Computed values

LDA+U gives trigonal NaFeO6I (11-20) (P312) (10.0 Å slab) (remark: doubtful: it includes the strain energy of another functional's geometry) a surface energy per unit area of 1.24 J m⁻².

PET-OMAD-S (machine-learned potential) gives trigonal HfZrBiSb (11-20) (P-3m1) (6.2 Å slab) a surface energy per unit area of 1.20 J m⁻².

PBEsol+D3(BJ) predicts that tetragonal Mg2ZnO3 (100) (P4/nmm) (9.0 Å slab) (remark: doubtful: it includes the strain energy of another functional's geometry) has a surface energy per unit area of 2.82 J m⁻².

HISS gives tetragonal Mg2ZrRh (100) (I4/mmm) (10.7 Å slab) (remark: doubtful: it includes the strain energy of another functional's geometry) a surface energy per unit area of 1.35 J m⁻².

r2SCAN meta-GGA gives tetragonal Na4SnSe4 (001) (P-421c) (10.9 Å slab) a surface energy per unit area of 0.36 J m⁻².

r2SCAN meta-GGA gives cubic V3Al (110) (Fm-3m) (8.5 Å slab) a surface energy per unit area of 2.43 J m⁻².

DFT (PBEsol) gives the (010) surface of SrMgAgAl2 (Imm2) (9.0 Å film) a surface energy per unit area of 0.94 J m⁻².

DFT-LDA gives trigonal Zr2O (11-20) (P-3m1) (4.9 Å slab) (remark: doubtful: it includes the strain energy of another functional's geometry) a surface energy per unit area of 2.12 J m⁻².